According to r2SCAN, As6 Ti1 Y5 (C2/m) has a mean atoms-in-molecules (AIM) basin volume for Y of 15.4 Å³, a mean atoms-in-molecules (AIM) basin volume for Ti of 11.6 Å³ and a mean atoms-in-molecules (AIM) basin volume for As of 31.8 Å³.
At the r2SCAN level, AgNO3 (R3c) shows a Bader partial charge averaged over Ag sites of 0.80 e, a Bader partial charge averaged over N sites of 0.88 e and a Bader partial charge averaged over O sites of -0.56 e.
At the r²SCAN+rVV10 level, C<sub>6</sub>H<sub>10</sub>N<sub>8</sub>S<sub>2</sub> (C2/c) shows a single-crystal elastic constant C46 of 6.8 GPa.
At the r2SCAN level, yavapaiite-type BaGe(PO4)2 (C2/m) shows a Bader partial charge averaged over Ba sites of 1.72 e, a Bader partial charge averaged over Ge sites of 2.70 e, a Bader partial charge averaged over P sites of 3.89 e and a Bader partial charge averaged over O sites of -1.53 e.
At the r2SCAN level, Sc3 Se1 Si1 (P2<sub>1</sub>/m) shows a Fermi-level density of states of 0.81 per eV per atom.
According to r²SCAN+rVV10, Br6 Cl1 Nb3 Se1 (P3m1) has a chlorine 3p occupation number per atom of 5.4 and a chlorine 3p band centre (filled states only, valence band top at zero) of -4.09 eV.
At the r2SCAN level, La2RhZn16 (R3m) shows a distance between nearest zinc atoms of 2.55 Å, a distance between the nearest rhodium and zinc atoms of 2.62 Å, a distance between the nearest lanthanum and rhodium atoms of 3.06 Å and a distance between the nearest lanthanum and zinc atoms of 3.18 Å.
At the r²SCAN+U level, K3 O6 Pu1 Sr2 (C2/m) shows a mean atomic volume of 17.5 Å³/atom.
According to r2SCAN, Au2 Ga2 Gd1 Zr1 (P-6m2) has a gadolinium 5d occupation number per atom of 2.1, an occupied Gd 5d band center relative to the Fermi level of -2.57 eV, a gadolinium 4f occupation number per atom of 7.0, an occupied Gd 4f band center relative to the Fermi level of -5.69 eV, a zirconium 4d occupation number per atom of 3.1 and an occupied Zr 4d band center relative to the Fermi level of -2.49 eV.
According to r2SCAN, C1 Co1 Fe2 Sc1 (P4/mmm) has a modulus of rigidity of 74.3 GPa, a Young modulus of 189 GPa, a negative ratio of transverse to axial strain of 0.27, a ρ of 6.42 g cm⁻³, a bulk modulus of 140 GPa and an elastic anisotropy (universal index) of 0.94.
According to r2SCAN, C2 Ga2 Mo1 V3 (P3m1) has an ε<sub>2</sub>^inter(0.5 eV) of 43, an ε<sub>2</sub>^inter(0.75 eV) of 40, an ε<sub>2</sub>^inter(1 eV) of 27, an ε<sub>2</sub>^inter(1.25 eV) of 21, an ε<sub>2</sub>^inter(1.5 eV) of 17 and an ε<sub>2</sub>^inter(2 eV) of 19.
At the r²SCAN+rVV10 level, Al1 La2 Mg1 Se5 (Cmc2<sub>1</sub>) shows a resistivity × MFP, worst axis of 744 ×10⁻¹⁶ Ω m².
At the r2SCAN level, Eu1 Ge2 O5 (C2/c) shows a mean atomic volume of 12.1 Å³/atom.
At the r²SCAN+rVV10 level, C<sub>28</sub>H<sub>28</sub>N<sub>2</sub>O<sub>4</sub> (P-1) shows a distance between the nearest hydrogen and oxygen atoms of 1.01 Å, a distance between the nearest carbon and hydrogen atoms of 1.08 Å, a distance between the nearest carbon and nitrogen atoms of 1.29 Å, a distance between the nearest carbon and oxygen atoms of 1.34 Å, a distance between nearest carbon atoms of 1.37 Å and a distance between the nearest oxygen and nitrogen atoms of 1.38 Å.
According to r²SCAN+rVV10, N2 Te3 Y4 (Pnna) has a tellurium 5p occupation number per atom of 4.7 and a tellurium 5p band centre (filled states only, valence band top at zero) of -1.99 eV.
At the r2SCAN level, Gd1 O6 Os1 Sr2 (P2<sub>1</sub>/c) shows a net magnetization of 0.00 μB/atom.
At the r2SCAN level, Hf2Nb3Si4 (P21/c) shows a V<sub>zz</sub>(Hf) of 6.60 ×10²¹ V/m², a Hf quadrupolar asymmetry parameter η<sub>Q</sub> of 0.51, a Hf quadrupolar coupling constant C<sub>Q</sub> (absolute value) of 538 MHz and a highest Hf NQR frequency of 112 MHz.
According to r2SCAN, Al1 Ba3 N3 (P6<sub>3</sub>/m) has a mean atoms-in-molecules (AIM) basin volume for Ba of 29.4 Å³, a mean atoms-in-molecules (AIM) basin volume for Al of 6.3 Å³ and a mean atoms-in-molecules (AIM) basin volume for N of 22.6 Å³.
According to r2SCAN, In1 Pd2 Zn1 (Fm-3m) has a colour parameter L* of 80, an a* (CIELAB colour) of 12, a CIE 1976 b* coordinate of 27 and a C* of 30.
At the r2SCAN level, NpF4 (C2/c) shows a distance between the nearest neptunium and fluorine atoms of 2.21 Å.
According to r2SCAN, YSc4Mg5 (P4/mmm) has a distance between the nearest scandium and magnesium atoms of 3.12 Å and a distance between the nearest yttrium and magnesium atoms of 3.30 Å.
At the GW (G0W0@r²SCAN) level, hafnium trisulfide (HfS<sub>3</sub>) (P2<sub>1</sub>/m) shows a calculated E<sub>gap</sub> of 2.33 eV. Experimentally, HfS3 (P21/m) has an optical gap of 2.8 eV (ZrSe3 type, optical absorption).
According to r²SCAN+rVV10, In1 Te2 Zr1 (P-3m1) has an indium 5s occupation number per atom of 1.8, an occupied In 5s band center relative to the Fermi level of -4.23 eV, an indium 5p occupation number per atom of 1.2, a zirconium 4d occupation number per atom of 3.0, an occupied Zr 4d band center relative to the Fermi level of -2.80 eV and a tellurium 5s occupation number per atom of 1.7.
At the r2SCAN level, Cs2 F5 Na1 Nb1 O1 (I4mm) shows an electron effective mass of 20.00 m₀.